DFT results

## RhSrAs (space group No. 194), neutral As vacancy, 24-atom supercell, elemental reference states
PET-OMat-S (machine-learned potential) results
E_form: 2.86 eV

## VCsS2O8 (space group No. 147), neutral H interstitial defect, 36-atom supercell, elemental reference states
r2SCAN meta-GGA results
E_form: 0.79 eV